Simulation summary

Q: What does transition-state theory on r2SCAN+rVV10 give for the reaction C-C + HBr → C-Br + H-C of one molecule with one C-C bond in C₉₆H₅₄ model of a-C:H at 36 at% H (at one 1.58 Å bond picked for a low transition state, with the attacked C bonded to 4 C, and the leaving C to 1 H and 2 C at angles of 110° and 125° to the bond) (remark: not checked against measurements; the glass is a bond-switching model; a higher saddle may lie on the way; no tunnelling or back reaction)?
A: The log10 of the rate per bond in s⁻¹ (in equilibrium with the gas at 1 bar, 400 °C) is -2.0 and the log10 of the rate per bond in s⁻¹ (in equilibrium with the gas at 1 bar, 900 °C) is 2.6.

Q: What does rev-vdW-DF2 give for an ordered monolayer of the phosphonic acid C6H7O3P (R-PO(OH)2 → RPO3* + H2, R = phenyl) on clean Au(111) (grafting density 3.92 molecules/nm², 2 per simulation cell) (remark: this kind of calculation missed its lab check; such tilts were far too large; without the herringbone reconstruction)?
A: The mean tilt of the tails from the surface normal is 1 degrees.

Task: estimate the r2SCAN ΔSCF on r2SCAN+rVV10 geometries result for a C atom (bonded to 2 H and C, and to Ru of the surface) of intact adsorbed (2,4-dimethylpentadienyl)(ethylcyclopentadienyl)ruthenium on bare RuAl (110) substrate (at a coverage of 1.00/nm²) (remark: not checked against measurements; partly dissociated, with a bond stretched by over 18%).
Answer: core-level C 1s binding-energy shift (relative to C bonded to 2 H, C and Ru in gaseous Ru(EtCp)(dmpd), after adding the adsorbate-free surface's work function) -0.41 eV, initial-state part of the C 1s shift (relative to C bonded to 2 H, C and Ru in gaseous Ru(EtCp)(dmpd), after adding the adsorbate-free surface's work function) 1.86 eV and final-state (screening) part of the C 1s shift (relative to C bonded to 2 H, C and Ru in gaseous Ru(EtCp)(dmpd), after adding the adsorbate-free surface's work function) -2.27 eV

Task: estimate the rev-vdW-DF2 result for SiCl adsorbed on Si-terminated Mo3Si(110) precovered with 14.8 N per nm² (1.35 nm² cell) (remark: the surface itself rearranges; an adsorbed state may be short-lived; the layer has a lower arrangement that the search missed; may include a further rebuilding of the surface).
Answer: net Bader charge on the adsorbate -0.10 e, work function change on adsorption -0.34 eV and highest harmonic wavenumber of the adsorbate 345 cm-1

Task: estimate the PBEsol on rescaled r2SCAN geometries result for an extra F atom in amorphous Ta50N32O18 (in one cell, at the highest saddle of the easiest endless path, with nearby atoms Ta 2.00, Ta 2.12, Ta 2.19 Å away, without zero-point energy) (remark: not checked against measurements; a cell of the glass isn't fully settled; the settled glass's own saddles weren't calculated, which makes the barrier unsure; for H in metallic glasses such barriers are mostly above the measured ones; a learned potential made the glass).
Answer: activation energy of permeation (per atom, from F2 gas) -1.58 eV and activation energy of diffusion 3.03 eV

Q: What does r2SCAN+rVV10 give for the etch step (*Ge)SiHCl2 + H2O(g) → *GeH + SiHCl2(OH)(g) (H2O breaking the last Si-Ge back bond) on slab of Ge(111) whose top-layer atoms are each capped with one H (1.25 nm² surface cell) (remark: its k-points omit Γ, so the gap may be too wide)?
A: The theoretical gap of the thin slab with its surface states (before the step) is 1.49 eV, the theoretical gap of the thin slab with its surface states (at the transition state) is 1.47 eV and the theoretical gap of the thin slab with its surface states (after the step, with any gaseous product gone) is 1.49 eV.

Q: What does r2SCAN with semicore states give for an In atom (bonded to 6 O at 2.12 to 2.32 Å) in a-InGaZnO (In:Ga:Zn = 2:1:2) (melt-quench model no. 7, without defects) (remark: such values missed their lab check, which had only other elements; a learned potential made the glass)?
A: The quadrupole coupling C_Q of ¹¹⁵In is 95 MHz.

Q: What does DFT (r2SCAN) give for Mg on Al's site at the Sb core of the 30° Shockley partial in AlSb in F-43m (Burgers vector 1/6⟨112⟩, line along ⟨110⟩, glide plane (111), core structure: glide set, with its core atoms paired along the line, one defect per 17.5 Å of line) (remark: this method missed its lab check in Si; includes the potential of a charged line, which depends on the cell)?
A: The binding energy to the dislocation (positive if they attract, Fermi level 0.14 eV above the valence band) is 0.46 eV and the binding energy to the dislocation (positive if they attract, Fermi level 0.78 eV above the valence band) is 0.46 eV.

Task: estimate the DFT (r2SCAN) result for an O_N-Oᵢ pair in β-Si₃N₄ (3-coordinate N site, mean N–Si bond length 1.73 Å, spin-only moments 1 μB (charge 0) and 0 μB (charge -1)) (remark: such values missed their lab check).
Answer: effective phonon energy (charge 0, along the 0/-1 configuration coordinate) 39 meV, relaxation energy (charge -1, from the geometry of charge 0) 1.26 eV, Huang Rhys factor (charge -1, from the geometry of charge 0) 29, effective phonon energy (charge -1, along the 0/-1 configuration coordinate) 38 meV and emission width at 0 K (electron capture at charge 0) 0.54 eV

Q: What does DFT (r2SCAN) give for an O vacancy near the interface of amorphous La2O3 on amorphous HfO2 (3.2 Å into the amorphous HfO2 from interface 2, at a site bonded to 3 Hf) (remark: one site in one model; a metastable level in HSE06; the glass itself may hold the carrier; the same calculation in HSE06 missed its lab check)?
A: The transition level above valence band of amorphous La2O3 (+1/0) is 2.82 eV.

Task: estimate the ωB97M-V/C-PCM//B3LYP-D4 result for Si-Si bond cleavage in Si(OH)₃-Si(SiH₃)₃ (a cluster model of silicon) by F⁻ in aqueous solution (associative pathway, 3 additional explicit waters, etchant concentration 1 mol/L) (remark: this method missed its lab check; the change with temperature is unreliable).
Answer: log10 of the Eyring rate per bond in s⁻¹ (80 °C, 1 mol/L of etchant) 5.2

Task: estimate the PBE0-D3(BJ)//ωB97X-D3(BJ) result for the gas-phase dissociative electron attachment e⁻ + CoCp(chd) → Co(chd) + Cp⁻ (chd: 1,3-cyclohexadiene) (remark: not checked against measurements; the double hybrid and the other functionals disagree; a ground state's spin is unsure).
Answer: thermochemical threshold energy at 0 K 2.27 eV

Task: estimate the PBEsol on r2SCAN geometries result for an extra Ga atom in amorphous NbN (relaxed from the largest voids, mean over sites) (remark: not checked against measurements; a learned potential made the glass; an estimate, as the glass settled further at some sites).
Answer: solution energy (against bulk Ga) 0.58 eV

Q: What does hybrid DFT (HSE06) give for the Si_2Ge≡Ge• dangling bond with added F, near the SiO₂/relaxed Si₀.₅Ge₀.₅(001) interface (within Si₀.₅Ge₀.₅, 1.4 Å from interface no. 1) (remark: one site in one model; shallow levels aren't counted; a lower structure may be missing)?
A: The stable charge across the gap of Si0.5Ge0.5 is 0.00 e.

Task: estimate the rev-vdW-DF2 result for CH₃OH* → CH₂OH* + H* on Rh(111) at a MeCp precoverage of 1.9 nm⁻² (surface cell area 1.57 nm²).
Answer: C-H distance in the transition state (breaking bond) 1.51 Å, magnitude of the transition state's imaginary frequency (rigid slab) 888 cm-1, net Bader charge on the adsorbate in the transition state -0.05 e and zero-point correction to the forward barrier -0.15 eV

Task: estimate the DFT (r2SCAN) result for Si2N2O in Cmc21 (sinoite structure, axes c < b < a, in tension along [010], other stresses relaxed).
Answer: volume change (at 1% tensile strain) 0.7 %, volume change (at 2.5% tensile strain) 1.6 %, volume change (at 5% tensile strain) 3.1 %, volume change (at 7.5% tensile strain) 4.3 %, volume change (at 10% tensile strain) 5.3 % and volume change (at 12.5% tensile strain) 6.3 %

Q: What does r2SCAN molecular dynamics give for one impact of a neutral 50 eV Ar atom on clean W(110) (normal incidence, aimed 0.1 Å from the center of the widest gap in the top layer, impact parameters 1.57 and 1.73 Å to two top-layer W atoms, slab temperature 0 K, depth measured from the topmost host atom (negative above it)) (remark: one trajectory, not a mean)?
A: The kinetic energy of the projectile (at 0.8 fs) is 50.02 eV, the kinetic energy of the projectile (at 5 fs) is 49.93 eV, the kinetic energy of the projectile (at 9.2 fs) is 49.48 eV, the kinetic energy of the projectile (at 13.4 fs) is 48.07 eV, the kinetic energy of the projectile (at 17.8 fs) is 44.25 eV and the kinetic energy of the projectile (at 22.4 fs) is 32.88 eV.

Q: What does PBEsol on HSE06 geometries give for a Mo_In-Fᵢ pair in bixbyite In₂O₃ (charge +1, spin 1/2, on the In site with 6 O at a mean 2.19 Å, about C1 symmetry, nucleus: In with 6 O at 2.13 to 2.22 Å, 3.42 Å from the atom with the most spin) (remark: the isotropic part lacks core polarization)?
A: The isotropic ¹¹⁵In hyperfine coupling a is 278 MHz and the axial ¹¹⁵In hyperfine coupling b (A∥ = a + 2b) is 1.97 MHz.

Q: What does ωB97M-V/SMD//B3LYP-D4 give for the aqueous oxidation of the Si-Si bond of SiHF2-SiH3 (a cluster model of silicon) by H2O2 with HF (3 further explicit waters, etchant at 1 mol/L, its parts already together, multistep oxidation) (remark: this method missed its lab check)?
A: The electronic energy of the reactant complex relative to the separated reactants is -31.1 kJ/mol, the electronic energy of the first transition state relative to the separated reactants (Si-O forms and H transfer) is -14.6 kJ/mol, the electronic energy of the intermediate relative to the separated reactants (adduct) is -18.3 kJ/mol, the electronic energy of the second transition state relative to the separated reactants (2 Si-O bonds form, Si-Si breaks and O-O breaks) is 11.5 kJ/mol and the electronic energy of the product complex relative to the separated reactants is -618.7 kJ/mol.

Q: What does RPBE//rev-vdW-DF2 give for Ni(CO)₄(a) → Ni(CO)₃(a) + CO(a) at the Al-terminated NiAl(100) surface (remark: this method puts whole depositions too far uphill)?
A: The reaction energy (each species adsorbed separately) is -1.06 eV.

Task: estimate the rev-vdW-DF2//r2SCAN+rVV10 result for the reaction Si-H* + Y(MeCp)3 → Si-Y(MeCp)2* + MeCpH (ligand exchange on a hydrogen-ended surface) on H/Si(100)-(2×1) with one H at each end of every dimer (1.18 nm² supercell) (remark: not checked against measurements).
Answer: adsorption energy before reaction (negative if bound) -0.64 eV, reaction energy (from the separated reactants to the separated products) 0.73 eV, reaction energy (from the separated reactants to the separated products, at the best site found) 0.34 eV, reaction energy (from the separated reactants to the adsorbed products, before desorption) 0.33 eV and desorption energy of the gaseous product 0.40 eV

Q: What does RPBE//r2SCAN+rVV10 give for the reaction F(g) → F(surface) on initially clean Cu(100) after adsorption of 7.9 F atoms per nm² (1.01 nm² surface cell) (remark: r2SCAN+rVV10 missed its lab check)?
A: The mean reaction energy (from zero up to this coverage) is -3.55 eV.

Q: What does hybrid DFT (HSE06) give for the Ge_Hf defect in ordered Hf₀.₅Zr₀.₅O₂ in #7 (net magnetization 1 μB (q = -1), 0 μB (q = -2)) (remark: one charge is never the lowest (negative U); such values missed their lab check)?
A: The emission width at 0 K (electron capture at charge -1) is 0.58 eV.

Q: What does HSE06 on r2SCAN geometries give for GaAs (F-43m) with 6.25% of the As atoms replaced by Sn (1.4×10²¹ cm⁻³) (regularly spaced neutral dopants, constrained to the pristine r2SCAN cell, no SO coupling) (remark: this method missed its lab check)?
A: The theoretical change in the band gap (undoped host with as many holes in jellium) is -0.024 eV, the rise of the absorption edge (undoped host with as many holes in jellium) is 0.633 eV, the optical effective mass (undoped host with as many holes in jellium) is 0.429 m_e and the unscreened plasma energy (undoped host with as many holes in jellium) is 2.10 eV.

Q: What does ωB97M-V//ωB97X-D3(BJ) give for the gas-phase dissociation S(NMe2)2⁺ → S(NMe2) + NMe2⁺ (rearranged) (remark: not checked against measurements)?
A: The dissociation energy at 0 K is 0.58 eV.

Task: estimate the transition-state theory with Eckart tunneling on r2SCAN-D4//ωB97X-D3(BJ) result for the exchange reaction SiCl₂(CH₃)₂(g) + Al(CH₃)₃(g) → SiCl(CH₃)₃(g) + Al(CH₃)₂Cl(g) (remark: not checked against measurements).
Answer: log10 of the rate constant in cm³ molecule⁻¹ s⁻¹ (100 °C, high-pressure limit) -27.8, log10 of the rate constant in cm³ molecule⁻¹ s⁻¹ (200 °C, high-pressure limit) -25.2, log10 of the rate constant in cm³ molecule⁻¹ s⁻¹ (300 °C, high-pressure limit) -23.5 and log10 of the rate constant in cm³ molecule⁻¹ s⁻¹ (400 °C, high-pressure limit) -22.2

Q: What does DFT (r2SCAN) give for an In atom (bonded to 5 O; 2.48 Å from the defect) at an O vacancy holding one H (charge -1; as H on metal; the missing O was bonded to 4 In; nearest metals In at 1.7 Å, In at 2.4 Å, In at 2.4 Å, In at 2.8 Å and Zn at 3.4 Å) in amorphous In-Zn mixed oxide with a molar In-to-Zn ratio of 5:1 (remark: such values missed their lab check, which had only other elements; a learned potential made the glass; metals trap two of the electrons, and in HSE06 such forms are almost never as stable as charge +1)?
A: The quadrupole coupling C_Q of ¹¹⁵In is 173 MHz and the field-gradient asymmetry η is 0.39.

Task: estimate the PBE0-D3(BJ)/SMD//B3LYP-D4 result for the aqueous oxidation of the Si-Si bond of SiH2-SiH2 in the ring SiH2(SiH2)4 (a cluster model of amorphous silicon) by peracetic acid (3 additional explicit water molecules, 1 M etchant, stepwise oxidation) (remark: this method missed its lab check; in ωB97M-V/SMD it lies below a neighboring minimum, so is no barrier from that side).
Answer: Gibbs energy of the first transition state relative to the separated reactants (Si-O forms and 3 H transfers, 25 °C) 90.8 kJ/mol

Q: What does DFT (PBEsol) give for the band of the torsion of OH bonded to Hf (one mode per cell) at the reacting site before the step Hf-O-H* + Hf(NMe2)4 → Hf-O-Hf(NMe2)3* + HNMe2 (earlier: HfCl4 binds at O-H and loses Cl as HCl, then H2O replaces the grafted group's Cl with OH, releasing HCl (three times)) on hydroxylated α-cristobalite SiO₂(101) (single silanols, 4.9 OH/nm²) (cell area 1.6 nm²) (remark: such values missed their lab check in r2SCAN+rVV10; less sure, as it couples to atoms that were held)?
A: The harmonic wavenumber is 419 cm-1.

Q: What does optB86b-vdW on r2SCAN geometries give for Ta diffusion via vacancies in hexagonal Ti₃SiC₂ in #194 (from substitutional Ta on the Si sublattice plus an Si vacancy, the most stable pair having Ta on an Ti site) (remark: the same calculation in r2SCAN missed its lab check)?
A: The activation energy of diffusion at a fixed vacancy concentration is 1.03 eV.

Q: What does r2SCAN on r2SCAN+rVV10 geometries give for an O atom (in C4FeO4; bonded to C; 2.7 Å above the adsorbate-free surface's top heavy atom; one of 2 alike) of the adsorbed product of the step Fe(CO)5 → Fe(CO)4* + CO on hydroxyl-terminated α-Al₂O₃(0001) at a bridging OH coverage of 15.3 nm⁻² (at a coverage of 0.73/nm²) (remark: the product may have lower forms; less sure, as electrons probably drifted into a level that the hole pulls down)?
A: The Bader charge of O (with the core hole, counting its charge) is -0.69 e and the adsorbate's gain of Bader electrons with the core hole (which overstates the charge transfer) is 0.18.

Task: estimate the hybrid DFT (HSE06) result for interstitial O near the interface of SiO2 on Si(110) (5.7 Å into the amorphous SiO2 from interface 2, bonded to 1 H + 1 O at charge 0, bonded to 1 H + 1 Si at charge -2) (remark: one site in one model; one charge is only metastable; the defect moves or rebonds away from this site; this method missed its lab check; includes rebonding).
Answer: mass-weighted displacement ΔQ between the charge states (0/-1) 5.2 amu^½ Å